Computed values

amorphous TiO2 with 4.1 OH/nm², reaction O-H* + HfCp2Me2 → O-Hf(C5H5)2Me* + CH4 (HfCp2Me2 = bis(cyclopentadienyl)dimethylhafnium), 1.46 nm² cell, gas at 10 Pa / transition-state theory on ωB97M-V//r2SCAN+rVV10 (remark: not checked against measurements; one patch of a glass that a learned potential made) / kB T² d ln k_des/dT for the gaseous product at 250 °C: 0.19 eV / lg(k_des/s⁻¹) for gaseous product desorption, T = 250 °C: 11.2
amorphous WO3 with 4.1 OH per nm² (a model of tungsten's native oxide), reaction C2H3O2* + H* → AcOH at a full inhibitor layer of acetic acid (bound by AcOH + OH* → C2H3O2* + H2O; 3.4 per nm²), 1.46 nm² cell / transition-state theory on r2SCAN+rVV10 (remark: this method missed its lab check on layers' densities and losses; one patch of a glass that a learned potential made) / kB T² d ln k_des/dT for the gaseous product at 250 °C: 0.74 eV / log10 A (s⁻¹) for desorption of the gaseous product at 250 °C: 18.3 / lg(k_des/s⁻¹) for gaseous product desorption, T = 250 °C: 11.1
amorphous Al2O3 with 7.2 OH per nm², reaction Ru(tmm)(CO)3 → Ru(tmm)(CO)2* + CO (Ru(tmm)(CO)3 = tricarbonyl(trimethylenemethane)ruthenium), 1.11 nm² cell, gas at 10 Pa / transition-state theory on r2SCAN+rVV10 (remark: not checked against measurements; one patch of a glass that a learned potential made; the slab has a lower form) / kB T² d ln k_des/dT for the gaseous product at 250 °C: 0.23 eV / log10 A (s⁻¹) for desorption of the gaseous product at 250 °C: 14.5 / lg(k_des/s⁻¹) for gaseous product desorption, T = 250 °C: 12.3
methylated amorphous SiO2 with 2.8 Si-CH3/nm² and 1.4 OH/nm² (model of SiOCH), reaction O-H* + Ru(EtCp)2 → O-Ru(EtCp)* + EtCpH (Ru(EtCp)2 = bis(ethylcyclopentadienyl)ruthenium) at a full inhibitor layer of bis(dimethylamino)dimethylsilane (bound by SiMe2(NMe2)2 + H* → SiC4H12N* + C2H7N; 0.7 per nm²), 1.45 nm² cell, gas at 10 Pa / transition-state theory on rev-vdW-DF2//r2SCAN+rVV10 (remark: not checked against measurements; one patch of a glass that a learned potential made; the slab may have a lower form; with estimated vibrations) / kB T² d ln k_des/dT for the gaseous product at 250 °C: 1.32 eV / lg(k_des/s⁻¹) for gaseous product desorption, T = 250 °C: 6.5